delafossite cuprous ferrite, start: r²SCAN+U / G0W0@r²SCAN+U with spin-orbit coupling / r²SCAN+U-based G₀W₀ fundamental gap including spin–orbit interaction 1.24 eV / CBM spin splitting (G0W0+SOC, r²SCAN+U starting point) 0.00 eV